We ran r²SCAN (VASP) on Al-site Tl at the (111) ISF in AlN [F-43m, No. 216] (charge 0) and found that its Bader charge of Tl (on the site nearest the fault plane) is 1.1 e, its shortest Tl-N distance (on the site nearest the fault plane) is 2.149 Å, its displacement of Tl off its site (on the site nearest the fault plane) is 0.04 Å, its Bader charge of Tl (far from the fault) is 1.1 e, its shortest Tl-N distance (far from the fault) is 2.160 Å and its displacement of Tl off its site (far from the fault) is 0.00 Å.